Simulation summary

wurtzite GaN in P63mc, Ca on Ga's site next to Li on Ga's site, charge -2, Cs symmetry, local vibrational mode: the 4th highest of 5 found about its light atoms, in a phonon gap / r2SCAN meta-GGA (remark: the defect has a further local mode, which wasn't calculated; further local modes may be missing) / fractional contribution of the defect's lithium atom to the kinetic energy of the mode 0.30 / fraction of the mode's kinetic energy on an N atom 1.99 Å from the defect's Li (larger fraction of 2 such atoms) 0.22 / mode kinetic energy fraction on N at 1.99 Å from the defect Li atom (lower value of 2 such neighbors) 0.14 / kinetic energy distribution (KED) fraction for one gallium atom in the vicinity of the defect 0.07 / angle between the c axis and the displacement of the defect Li atom 89 °
4H-SiC, pair made of interstitial C and interstitial N (C_i–N_i), 4H polytype, charge +1, Cs symmetry, local vibrational mode: the 2nd highest of 5 / r2SCAN meta-GGA / fractional contribution of the defect's carbon atom to the kinetic energy of the mode 0.46 / fraction of the mode's kinetic energy on one C atom 1.34 Å from the defect C atom 0.36 / fraction of the mode's kinetic energy on one C atom 1.42 Å from the defect C atom 0.11 / mode KE fraction on one Si (1.71 Å from defect C) 0.03 / angle between the c axis and the displacement of the defect C atom 73 °
diamond cubic Si, pair made of Se at a substitutional site and interstitial O (Se_Si–O_i), charge +2, Cs symmetry, local vibrational mode: the 2nd highest of 2, mostly of atoms other than the defect's O / r2SCAN meta-GGA / mode KE fraction on one Si (1.64 Å from defect O) 0.46 / mode KE fraction on one Si (1.59 Å from defect O) 0.43 / fractional contribution of the defect's oxygen atom to the kinetic energy of the mode 0.08
α-quartz SiO2, pair made of substitutional P on the Si site and a vacant Si site (P_Si–Va_Si), charge -3, C1 symmetry, local vibrational mode: the 2nd highest of 2 found about its light atoms, mainly a stretch of O-P, in a phonon gap / r2SCAN meta-GGA (remark: further local modes may be missing) / normalized kinetic energy distribution (KED) weight in the mode for a neighboring O atom 1.59 Å away from the defect's P 0.60 / fractional contribution of the defect's phosphorus atom to the kinetic energy of the mode 0.13 / kinetic energy distribution (KED) fraction for one silicon atom in the vicinity of the defect 0.07 / normalized kinetic energy distribution (KED) weight in the mode for a neighboring O atom 1.57 Å away from the defect's P 0.06